First-principles data

formula	space group	system	theory	result
B2CTe	R3m	sheet, 2-layer stack	rVV10	N(E) within ~0.2 eV of EF 0.253 states/eV per atom
HfTiSi2	Pmn21	(100) surface, 7.4 Å film	revPBE	E_vac − EF 3.6 eV